Computed values

formula & space group & functional & mean atomic volume [Å^3/atom] \\
\hline
Nd₂(CN₂)S₂ & C2/m, #12 & r2SCAN meta-GGA & 19.2 \\